With r2SCAN+U, we obtain for Ca7BeMn8Te8O48(111) [P1] (remark: may be polar) a surface energy of 1.1 J/m².